Simulation summary

Calculations on an ordered monolayer of the thiol C12H23F3S (R-SH → RS* + H*, R = 12,12,12-trifluorododecyl, H* on a surface anion) on bare anatase TiO2(101) (2.58 molecules per nm², 1 per cell) with rev-vdW-DF2 (remark: protons moved, so the layer isn't quite the equation's product) yield a total number of gauche linkages in the tails of 0 per cell, an average number of bonds to the surface of 1 per molecule and a distance from the adsorbed molecule's S to the surface Ti it is bonded to of 2.71 Å.
With r2SCAN-D4//ωB97X-D3(BJ), we obtain for SiH3⁻ formation from gaseous ZnH(SiH3) by electron-induced ion-pair dissociation, leaving ZnH⁺ (remark: not checked against measurements) a 0 K thermochemical threshold energy of 9.60 eV.